Calculated properties

Task: estimate the DFT-PBEsol result for Pt10InSn (C2/m).
Answer: formation energy from the elements -0.22 eV/atom

Task: estimate the DFT-r2SCAN result for Al₇P₂As₃Bi₂ (R3m).
Answer: theoretical density 4.320 g/cm^3, average nearest-neighbor distance 2.463 Å, a-axis lattice constant 4.100 Å, c-axis lattice parameter 70.77 Å and mean distance between the bismuth site and the 4 closest atoms 2.651 Å

Q: What does DFT-r2SCAN give for RbF₂ (I4/mmm)?
A: The near-Fermi-level density of states (DOS, window half-width ≈ 0.2 eV) is 1.406 states/eV per atom and the average Fermi velocity is 1.182 10⁵ m/s.

Task: estimate the DFT-r2SCAN result for ScIn3AlN5 (R3m).
Answer: calculated direct band gap 0.834 eV

Task: estimate the HISS+SOC result for Rb3AlGa2Bi3H3 (R3) (remark: doubtful: the gap is so narrow that the bands may be inverted).
Answer: directionally averaged hole effective mass (harmonic mean) 0.040 m0

Task: estimate the MACE-MPA-0 (machine-learned potential) result for ZrMoAl₆ (P4/mmm).
Answer: atomic volume 15.9 A^3/atom

Task: estimate the DFT-HSE06 result for BaO3 (Aea2).
Answer: electron effective mass m* 0.94 m0

Task: estimate the DFT (LDA) result for TiCo₂ZnGe₂ (P-3m1).
Answer: formation energy from the elements -0.38 eV/atom

Task: estimate the rev-vdW-DF2 result for Ta₃In (P4/mmm) (under biaxial strain of +1.2% in the (100) plane).
Answer: atomic volume 19.0 A^3/atom

Task: estimate the optPBE-vdW result for CoCuSn8 (C222).
Answer: atomic volume 24.2 A^3/atom

Task: estimate the DFT-r2SCAN result for Sc₂Se₂Te (Immm).
Answer: minimum optical phonon frequency ω_min at the Γ point (imaginary modes negative) 53.15 cm⁻¹, average lattice thermal conductivity at 300 K 6.399 W/(m K) and isotopically pure lattice thermal conductivity κ_pure at 300 K, averaged over x, y and z 6.496 W/(m K)

Q: What does DFT (LDA) give for ferroelectric LN (shear strain of +2.4% between the [0001] and [1-100] directions)?
A: The calculated direct band gap is 3.484 eV.
Measurements on unstrained LiNbO3 (R3c) find a smallest direct gap of 3.8 eV (single crystal, optical absorption).

Task: estimate the r2SCAN+D3(BJ) result for HfSnS₂Te₂ (P3m1) (under uniaxial strain of +3% in the [11-20] direction).
Answer: near-Fermi-level density of states (DOS, window half-width ≈ 0.2 eV) 0.159 states/eV per atom and stress along the uniaxial loading direction (positive for tension) 2.259 GPa

Q: What does sX-LDA give for MgYPdCu (F-43m)?
A: The near-Fermi-level density of states (DOS, window half-width ≈ 0.2 eV) is 0.578 states/eV per atom and the average Fermi velocity is 6.333 10⁵ m/s.

Task: estimate the HISS result for Ga3AlN3As (R3m).
Answer: calculated direct band gap 0.755 eV

Task: estimate the PET-MAD-S 1.6 (machine-learned potential) result for SrClBr (R-3m).
Answer: atomic volume 31.1 A^3/atom